Task: estimate the HSE06 result for Mn on Y's site in cubic Y2O3 (charge +1, spin 3/2, on the Y site with 6 O at a mean 2.28 Å, about S6 symmetry, nucleus: Y with 6 O at 2.24 to 2.37 Å, 3.44 Å from the atom with the most spin, mean of 6 alike) (remark: hardly checked against measurements for such a metal; the isotropic part lacks core polarization).
Answer: ⁸⁹Y principal hyperfine coupling constant (smallest in magnitude) -1.66 MHz, intermediate-magnitude principal value of the ⁸⁹Y hyperfine tensor -1.87 MHz and largest-magnitude principal component of A(⁸⁹Y) -2.49 MHz

Task: estimate the HSE06 result for Mg_Al–Y_Al in corundum (Al2O3) (charge 0, spin 1/2, about C1 symmetry, nucleus: Y with 8 O at 2.07 to 3.05 Å, part of the defect, 4.12 Å from the atom with the most spin) (remark: the isotropic part lacks core polarization).
Answer: ⁸⁹Y principal hyperfine coupling constant (smallest in magnitude) -9.58 MHz, intermediate-magnitude principal value of the ⁸⁹Y hyperfine tensor -9.66 MHz and largest-magnitude principal component of A(⁸⁹Y) -23.3 MHz